{"compound": "full-Heusler MnCo2Ge", "system": "gold replacing germanium (AuGe), 1 out of 8", "method": "PBEsol", "density of states within about 0.4 eV of the Fermi level [states/eV per atom]": 0.503, "spin polarisation near the Fermi level [%]": 49.28, "net spin moment of the cell [μB]": 37.28, "largest spin moment on one atom [μB]": 2.997}
{"compound": "SrPtCuAs2", "space_group": "P4/nmm, No. 129", "method": "r2SCAN+SOC", "density of states within about 0.4 eV of the Fermi level [states/eV per atom]": 0.269}
{"compound": "GeSc2Te4", "space_group": "R3m, No. 160", "system": "phosphorus replacing tellurium (PTe) (site 1 of 4), P doping level: 6.25%", "method": "r2SCAN+rVV10", "density of states within about 0.4 eV of the Fermi level [states/eV per atom]": 0.225}
{"compound": "Cu4Ge", "space_group": "I4/m", "method": "optB86b-vdW", "density of states within about 0.4 eV of the Fermi level [states/eV per atom]": 0.274}